HSE gives an O vacancy with added 2 F near the interface of amorphous SiO2 on amorphous InGaZnO4 (model 2) (0.5 Å into the amorphous InGaZnO4 from interface 2) (remark: one site in one model; the defect moves or rebonds away from this site; a lower structure may be missing; not checked against measurements) a binding energy (positive if bound) relative to 2 separate atoms of interstitial F 5.4 Å into the amorphous SiO2 (Fermi level at the VBM of amorphous InGaZnO4) of 1.05 eV, a binding energy (positive if bound) relative to 2 separate atoms of interstitial F 5.4 Å into the amorphous SiO2 (Fermi level at mid-gap of amorphous InGaZnO4) of 3.68 eV and a binding energy (positive if bound) relative to 2 separate atoms of interstitial F 5.4 Å into the amorphous SiO2 (Fermi level at the CBM of amorphous InGaZnO4) of 5.08 eV.